* AlB7N8 (space group P3m1), -1% biaxial strain in the (0001) plane: RS-DDH calculated band gap 4.72 eV
* Sc$_{2}$IrPd (space group Cmmm, orthorhombic): HSE06 density of states within about 0.4 eV of the Fermi level 0.362 states/eV per atom
* In2NP (space group P3m1): PET-OMAD-S (machine-learned potential) volume 20.1 Å³ per atom
* In$_{3}$GaAl$_{2}$As$_{6}$ (space group P3m1, trigonal): r2SCAN lowest optical phonon at the zone centre (negative if imaginary) 31.95 cm⁻¹
* YZrNi$_{4}$Al$_{2}$ (space group P-6m2, hexagonal), in the unit cell of ScZrNi$_{4}$Al$_{2}$: PBEsol density of states within about 0.2 eV of the Fermi level 0.707 states/eV per atom
* orthorhombic zirconium molybdate: DD-RSH-CAM calculated band gap 6.42 eV
* Mg$_{3}$ZnO$_{4}$ (space group P4/mmm, tetragonal): DD-RSH-CAM calculated smallest direct gap 6.973 eV
* In$_{5}$P$_{4}$As (space group Imm2, orthorhombic): r2SCAN volume 26.3 Å³ per atom
* Ca3BiBrCl2 (space group P4/mmm): HSE06 calculated band gap 2.56 eV
* SrLaAgSeTe$_{2}$ (space group Cmcm, orthorhombic): r2SCAN mean electron effective mass 0.69 electron masses
* zinc tungstate (space group I4$_{1}$/a, tetragonal): r2SCAN (remark: without LO-TO splitting) highest zone-center phonon frequency 900 cm⁻¹ [lab value: ZnWO4 (wolframite, P2/c): highest zone-centre phonon 906.9 cm⁻¹ (298 K, highest Raman-active mode, Ag; infrared modes not listed, Raman spectroscopy)]
* Mo$_{2}$Si$_{2}$C (space group P6$_{3}$/mmc, hexagonal): BEEF-vdW volume 14.0 Å³ per atom
* Ca$_{2}$ZrTiO$_{6}$ (space group C2/m, monoclinic): r2SCAN0 calculated band gap 5.49 eV
* HfTiPt2W2 (space group Imm2): HSE03 elastic Debye temperature 296.4 K
* CdZn$_{5}$S$_{4}$Te$_{2}$ (space group Cm, monoclinic): r2SCAN lattice constant a 14.99 Å, lattice constant b 4.046 Å, lattice constant c 9.605 Å, density 4.877 g/cm³, mean distance to the nearest neighbour 2.410 Å, β of the conventional cell 105.9 °
* Mg$_{3}$ZnS$_{2}$Te$_{2}$ (space group R3m, rhombohedral): LDA hole mass (harmonic mean over directions) 0.292 m_e
* Hg$_{5}$Se$_{4}$Te (space group R3m, rhombohedral): LDA formation energy -0.18 eV per atom
* Ti$_{2}$MoGa$_{2}$ (space group C2/m, monoclinic): r2SCAN density 7.046 g/cm³, mean distance to the nearest neighbour 2.608 Å, lattice constant a 12.89 Å, lattice constant b 4.338 Å, lattice constant c 2.853 Å, β of the conventional cell 101.9 °
* ZrGeSb (space group P4/nmm): r2SCAN density of states within about 0.2 eV of the Fermi level 0.319 states/eV per atom
* NaLi$_{2}$Se$_{8}$S (space group Imm2, orthorhombic): r2SCAN (remark: doubtful: the cell and its end members may not have kept one structure) energy of mixing from NaLi2Se9 and NaLi2S9 in the Imm2 structure 16.23 meV/atom
* In$_{4}$Ga$_{3}$AlAs$_{8}$ (space group P-4m2, tetragonal): HSE06 calculated smallest direct gap 0.856 eV
* BaCdSn (space group P63/mmc): WC lowest optical phonon at the zone centre (negative if imaginary) -38.43 cm⁻¹
* VRuCoSi3 (space group R3m), at 12 GPa: rev-vdW-DF2 density of states within about 0.2 eV of the Fermi level 0.684 states/eV per atom
* AgGa$_{3}$ (space group P4/mmm, tetragonal): SG4 volume 17.0 Å³ per atom